With harmonic transition-state theory on RPBE//rev-vdW-DF2, we obtain for the surface reaction cyclo[CH(CH2CH3)CH2CH2CH2CH2](ads) → cyclo[C(CH2CH3)CH2CH2CH2CH2](ads) + H(ads) on RuAl(110) with mixed Al/Ru termination (remark: the reactant is unbound in this method, so this means little) a log10(k_f/s⁻¹) at 200 °C of 0.7, a log10(k_f/s⁻¹) at 300 °C of 2.8 and a log10(k_f/s⁻¹) at 400 °C of 4.3.
Calculations on dissociation of adsorbed SiHCl3 into SiHCl2* and Cl* on Si-terminated CoSi2(111) bearing 0.7 ⁱPr-DAD per nm² (1.49 nm² cell, iPr-dad: 1,4-diisopropyl-1,4-diazabutadiene) with harmonic transition-state theory on rev-vdW-DF2 (remark: this method missed its lab check on clean surfaces' barriers) yield a log10(k_f/s⁻¹) at 200 °C of 5.0, a log10(k_f/s⁻¹) at 300 °C of 6.2, a log10(k_f/s⁻¹) at 400 °C of 7.0, a log10 of the reverse rate constant in s⁻¹ at 300 °C, per site at unit coverages of -1.9 and a log10(s_r) at 300 °C, with s_r the reactive sticking coefficient without blocking by the layer of -5.5.
Calculations on HCOOH* → HCO* + OH* on CH2CHCH2/Ir(211) (CH2CHCH2 precoverage = 1.8 nm⁻²) (slab cell with a surface area of 1.09 nm²) with harmonic transition-state theory on RPBE//rev-vdW-DF2 yield a log10(k_f/s⁻¹) at 200 °C of 6.4, a log10(k_f/s⁻¹) at 300 °C of 7.5, a log10(k_f/s⁻¹) at 400 °C of 8.2 and a log10 of the reverse rate constant in s⁻¹ at 300 °C, per site at unit coverages of 0.5.
With harmonic transition-state theory on r2SCAN+rVV10//rev-vdW-DF2, we obtain for the reaction Ru(C2H5)Cp(CO)2* → Ru(C2H5)(CO)2* + (Cp)* on Ru(0001) precovered with 7.5 CO per nm² (slab cell with a surface area of 1.59 nm²) (remark: the same calculation in rev-vdW-DF2 missed its lab check on clean surfaces' barriers; DFT didn't follow the whole path; may be too fast, as any rise to the separated fragments isn't counted) a log10(k_f/s⁻¹) at 200 °C of -1.6, a log10(k_f/s⁻¹) at 300 °C of 1.0, a log10(k_f/s⁻¹) at 400 °C of 2.9 and a log10(s_r) at 300 °C, with s_r the reactive sticking coefficient without blocking by the layer of 0.0.
Calculations on the MoF6 + SiH3 → MoF5 + SiH3F reaction with all species adsorbed on Si-terminated Mo5Si3(110) with harmonic transition-state theory on optB88-vdW//rev-vdW-DF2 (remark: the same calculation in rev-vdW-DF2 missed its lab check on barriers; a lower path, on which other bonds change too, may exist; further bonds break past the saddle) yield a common logarithm of the rate constant of the forward reaction in s⁻¹ per site, at 200 °C and unit coverages of -3.9, a common logarithm of the rate constant of the forward reaction in s⁻¹ per site, at 300 °C and unit coverages of -0.9, a common logarithm of the rate constant of the forward reaction in s⁻¹ per site, at 400 °C and unit coverages of 1.3 and a log10 of the reverse rate constant in s⁻¹ at 300 °C, per site at unit coverages of -9.5.
With harmonic transition-state theory on optB88-vdW//rev-vdW-DF2, we obtain for the splitting of adsorbed RhO(hexafluoroacetylacetonate) into Rh(hexafluoroacetylacetonate)* and O* on Rh(211) (hfac: hexafluoroacetylacetonate) (remark: the same calculation in rev-vdW-DF2 missed its lab check on barriers) a log10(k_f/s⁻¹) at 200 °C of 9.2, a log10(k_f/s⁻¹) at 300 °C of 10.0, a log10(k_f/s⁻¹) at 400 °C of 10.5 and a log10 of the reverse rate constant in s⁻¹ at 300 °C, per site at unit coverages of 9.5.
Calculations on SiH2I2* → SiH2I* + I* on the Mo/Si-terminated (110) surface of tetragonal MoSi2 with harmonic transition-state theory on RPBE//rev-vdW-DF2 (remark: it probably has a faster way to split; further bonds break past the saddle) yield a log10(k_f/s⁻¹) at 200 °C of 10.6, a log10(k_f/s⁻¹) at 300 °C of 10.9, a log10(k_f/s⁻¹) at 400 °C of 11.1, a log10 of the reverse rate constant in s⁻¹ at 300 °C, per site at unit coverages of 9.1 and a log10 of the reaction probability per gas-surface collision at 300 °C of 0.0.
With harmonic transition-state theory on rev-vdW-DF2, we obtain for the reaction Ni(CH2CHCH2)2* → Ni(CH2CHCH2)(CH2CHCH)* + H* on Ni-terminated δ-Ni2Si(100) (axes b < a < c) precovered with 5.7 Cl per nm² (1.05 nm² cell) (remark: this method missed its lab check on clean surfaces' barriers; may be too fast, as any rise to the separated fragments isn't counted) a log10(k_f/s⁻¹) at 200 °C of 3.2, a log10(k_f/s⁻¹) at 300 °C of 4.9, a log10(k_f/s⁻¹) at 400 °C of 6.1 and a log10(s_r) at 300 °C, with s_r the reactive sticking coefficient without blocking by the layer of -0.2.
Calculations on the reaction Ni(dmap)2* → Ni(CH3N(CH3)CH2C(CH3)O)(dmap)* + H* on Ni/Si-terminated NiSi(111) precovered with 2.6 H per nm² (1.54 nm² cell, dmap: 1-dimethylamino-2-propoxide) with harmonic transition-state theory on r2SCAN+rVV10//rev-vdW-DF2 (remark: the same calculation in rev-vdW-DF2 missed its lab check on clean surfaces' barriers; the layer rearranges into a higher form than its reference, and a lower one may exist; may be too fast, as any rise to the separated fragments isn't counted) yield a log10(k_f/s⁻¹) at 200 °C of -5.4, a log10(k_f/s⁻¹) at 300 °C of -2.2, a log10(k_f/s⁻¹) at 400 °C of 0.1 and a log10(s_r) at 300 °C, with s_r the reactive sticking coefficient without blocking by the layer of 0.0.
With harmonic transition-state theory on rev-vdW-DF2, we obtain for the reaction Co(acac)2* → Co(CH3C(O)CHC(CH2)O)(acac)* + H* on Al/Co-terminated CoAl(110) (acac: acetylacetonate) (remark: this method missed its lab check on barriers; the program warned about an electronic state) a log10(k_f/s⁻¹) at 200 °C of 8.5, a log10(k_f/s⁻¹) at 300 °C of 9.3 and a log10(k_f/s⁻¹) at 400 °C of 9.9.
Calculations on the surface step Al(CH3)2Cl* + CuCl* → Al(CH3)2Cl2* + Cu* on the Al/Cu-terminated (001) surface of η2-CuAl, indexed with b < c < a with harmonic transition-state theory on rev-vdW-DF2 (remark: this method missed its lab check on barriers) yield a common logarithm of the rate constant of the forward reaction in s⁻¹ per site, at 200 °C and unit coverages of 2.8, a common logarithm of the rate constant of the forward reaction in s⁻¹ per site, at 300 °C and unit coverages of 4.4, a common logarithm of the rate constant of the forward reaction in s⁻¹ per site, at 400 °C and unit coverages of 5.5 and a log10 of the reverse rate constant in s⁻¹ at 300 °C, per site at unit coverages of 7.2.
With harmonic transition-state theory on rev-vdW-DF2, we obtain for IrF6(ad) → IrF5(ad) + F(ad) on Al/Ir-terminated IrAl(110) precovered with CH3 at 6.8 × 10¹⁴ cm⁻² (slab cell with a surface area of 1.02 nm²) (remark: this method missed its lab check on clean surfaces' barriers; an adsorbed state may be short-lived; the saddle has no imaginary mode on a rigid slab; may be too fast, as any rise to the separated fragments isn't counted) a log10(k_f/s⁻¹) at 200 °C of 12.6, a log10(k_f/s⁻¹) at 300 °C of 12.7 and a log10(k_f/s⁻¹) at 400 °C of 12.7.